First-principles data

Compound	Case	Theory	Remark	Minimum removal energy over the sites sampled, any ligands coming from the surface [eV]
initially bare Ge(100), with buckled dimers (p(2×2)), after adsorbing 12.5 S per nm²	removal of one surface atom as Ge(g), 1.28 nm² cell	HSE06//r2SCAN+rVV10	not checked against measurements; a rebuilt layer, which a real surface needn't reach; an upper bound	4.75
originally adsorbate-free Si(100) with buckled dimer rows in p(2×2) order, with 13.5 S nm⁻² added by adsorption	removal of one surface atom as SiS(g), 1.18 nm² surface cell	rev-vdW-DF2//r2SCAN+rVV10	not checked against measurements; a rebuilt layer, which a real surface needn't reach; an upper bound	4.44